Calculated properties

a bilayer of α-In2Se3-type Ga2S3 (fourfold side up) on α-In2Se3-type Ga2S3 (fourfold side down) midway between AbBcA BaCcB and AbBcA CbAaC stacking, sites lettered from the bottom, anions in capitals / r2SCAN+rVV10 (remark: not checked against measurements) / energy relative to AbBcA BaCcB stacking: 15.05 meV per unit cell / interlayer spacing between the facing atomic planes: 3.259 Å